Simulation summary

compound; space group; system; functional; remark; result
Al₆NbTi; C2/m; neutral H interstitial defect, 24 atoms/cell; GGA-PBE; -; DOS near E_F (about ±0.4 eV) 0.260 states/eV per atom
S₂Se₂SnTa; Pm; substitutional Cl impurity at the S site (next to 2 Sn and 1 Ta), 1 out of 8; optB88-vdW; -; DOS near E_F (about ±0.4 eV) 0.309 states/eV per atom
S₂SeSn₂Te; P3m1; neutral H interstitial defect, 36 atoms/cell; DFT-LDA; -; DOS near E_F (about ±0.4 eV) 0.290 states/eV per atom
Al₉NbTa₂; Fmmm; substitutional W impurity at the Ta site, 1 out of 6; GGA-PBE; -; DOS near E_F (about ±0.4 eV) 0.196 states/eV per atom
InS; Fm-3m; -; SCAN; -; DOS near E_F (about ±0.4 eV) 0.425 states/eV per atom
TiMo; Cmmm; neutral Ti-on-Mo antisite, 32-atom cell; GGA-PBEsol; -; DOS near E_F (about ±0.4 eV) 1.142 states/eV per atom
Pd2GeSi; Pmn21; -; SCAN; -; DOS near E_F (about ±0.4 eV) 0.264 states/eV per atom
cubic titanium(II) hydride; -; -; GGA-PBEsol; doubtful: the average over energy may be far from the value at the Fermi level itself, and can even change the other way; DOS near E_F (about ±0.4 eV) 0.471 states/eV per atom
Si2CGe; P-4m2; Bi substituting for Ge, 25% Bi; GGA-PBE; -; DOS near E_F (about ±0.4 eV) 0.250 states/eV per atom
MnCoPt3Ni3; P4mm; Fe substituting for Pt (next to 4 Co, 4 Ni and 4 Pt), 16.7% Fe; LAK; -; "DOS near E_F (about ±0.4 eV) 0.512 states/eV per atom; spin polarisation of the electronic states near the Fermi level -39.36 %; total magnetization of the cell 21.59 Bohr magnetons; maximum site-projected spin moment 3.924 Bohr magnetons"
AlRu; R-3m; -; AM05; -; DOS near E_F (about ±0.4 eV) 0.724 states/eV per atom
AgAl₆Ni₃; P-3m1; -; GGA-PBEsol; -; "DOS near E_F (about ±0.4 eV) 0.231 states/eV per atom; energy of mixing ΔE_mix (reference states: Ag₂Al₃ and Ni₂Al₃, both in space group P-3m1) 16.25 meV atom⁻¹"
HfTaTe₄; P2/m; substitutional I impurity at the Te site (next to 2 Hf and 1 Ta), 1 out of 16; r2SCAN+D3(BJ); doubtful: the cells may differ in a second way, such as a distortion that only some of them made, so their differences needn't come from the stated change; DOS near E_F (about ±0.4 eV) 0.384 states/eV per atom
HfZrN2; P4/mmm; C substituting for N (next to 2 Hf and 4 Zr), 1 in 16; GGA-PBEsol; -; DOS near E_F (about ±0.4 eV) 0.298 states/eV per atom
CeLaFe2Si2; P4mm; Sr substituting for La, 1 in 4; LAK; -; DOS near E_F (about ±0.4 eV) 1.028 states/eV per atom
Au₂Cu₂In₃Sn; P3m1; -; GGA-PBEsol; -; DOS near E_F (about ±0.4 eV) 0.391 states/eV per atom